formula; symmetry; case; theory; remark; semilocal ionization energy [eV]; electron affinity (semilocal DFT) [eV]; experiment
N3 Sc1 Y2; No. 164; (10-12) surface, atoms: as cut; r²SCAN; -; 3.61; 3.16; -
Mo2 Se1 Te3; No. 156; (0001) surface, against: water; r2SCAN+rVV10; edges about 0.4 eV higher on a face of like energy; 5.06; 4.39; -
zircon thorium orthogermanate; -; (100) surface, against: GaAs; r²SCAN; -; 7.57; 2.87; -
gamma-tricalcium orthophosphate; -; (0001) surface, atoms: as cut; r²SCAN; -; 3.58; -2.72; -
bismuth disulfide; No. 12; (001) surface; r2SCAN+D3; -; 5.16; 3.82; -
Ca2 O8 Pt3; No. 166; (11-20) surface, atoms: as cut; r2SCAN+rVV10; -; 5.67; 4.25; -
Al8 O14 Si1; No. 26; (100) surface, atoms: as cut; r²SCAN; a learned potential puts a cut that couldn't be used 0.58 J/m² lower; 5.85; 1.81; -
Ba2 F1 In1 O3; No. 129; (100) surface; r2SCAN+rVV10; -; 3.83; 0.98; -
AgMg2AlS4; Pmn21; (110) surface; r2SCAN+rVV10; -; 6.38; 3.23; -
Dy3BiO3; C2/m; (010) surface, atoms: as cut; r²SCAN; 4f levels left out; 3.25; 2.80; -
Cu1 Li1 Se2; No. 14; (010) surface; r2SCAN+rVV10; about 0.8 eV more on a face of like energy; 4.35; 3.90; -
tellurobismuthite (dibismuth tritelluride); -; (0001) surface; r2SCAN+rVV10; -; 5.25; 4.52; Bi2Te3 (R-3m): ionisation energy = 5.3 eV (photoemission threshold), electron affinity = 5.2 eV